CrIrTi2 (space group P4/mmm, no. 123)
functional: r2SCAN
mean imaginary dielectric constant ε₂ due to interband transitions at wavelengths of 800 to 2500 nm: 28

CaFe2Si2B (space group P4/mmm)
functional: r2SCAN
mean imaginary dielectric constant ε₂ due to interband transitions at wavelengths of 800 to 2500 nm: 26

Mn5Rh3 (space group Cmmm, no. 65)
functional: r2SCAN
mean imaginary dielectric constant ε₂ due to interband transitions at wavelengths of 800 to 2500 nm: 36

AgCu3 (space group C2/c, no. 15)
functional: r2SCAN
mean imaginary dielectric constant ε₂ due to interband transitions at wavelengths of 800 to 2500 nm: 3.0

Al8Si (space group I4/mmm, no. 139)
functional: r2SCAN
mean imaginary dielectric constant ε₂ due to interband transitions at wavelengths of 800 to 2500 nm: 64

RhSbSr (space group P21/c, no. 14)
functional: r2SCAN+rVV10
mean imaginary dielectric constant ε₂ due to interband transitions at wavelengths of 800 to 2500 nm: 26

Sc3Te4 (space group Pbam, no. 55)
functional: r2SCAN+rVV10
mean imaginary dielectric constant ε₂ due to interband transitions at wavelengths of 800 to 2500 nm: 5.8

ScRh2Sb2 (space group Pmmn)
functional: r2SCAN
mean imaginary dielectric constant ε₂ due to interband transitions at wavelengths of 800 to 2500 nm: 27